| Compound | Space group | Case | Functional | Remark | Result |
|---|---|---|---|---|---|
| Ru | P63/mmc | randomly placed Ta atoms on Ru sites, 6.2 per 100 lattice sites | DFT (PBEsol) | - | crystal density 13.1 g cm⁻³; volume change relative to the perfect crystal with the same number of lattice sites (uncertainty at least 0.5 percentage points) 1.8 % |
| NiSi | No. 62 | chlorine atoms randomly occupying silicon lattice sites, defect-to-lattice-site ratio 12.0:100, corresponding to 24% of the silicon positions | DFT (PBEsol) | a cell changed shape, which a film might not allow | crystal density 5.78 g cm⁻³; volume change relative to the perfect crystal with the same number of lattice sites (uncertainty at least 0.5 percentage points) 7.6 % |
| wurtzite ZnO with Cd on 8.33% of the cation sites | - | (0001) film at +3% biaxial strain, one quasi-random Zn44Cd4O48 cell | r²SCAN+rVV10 | - | crystal density 5.764 g cm⁻³; effective polar phonon frequency normal to the c axis 379 cm-1; effective polar phonon frequency along c 336 cm-1 |
| solid Zr(hmds)2(NMe2)Cl | - | P21/c molecular crystal with 8 formula units in the primitive unit cell | rev-vdW-DF2 | - | ρ_calc 1.282 g cm⁻³; cell edge length parallel to the unique axis 28.996 angstrom |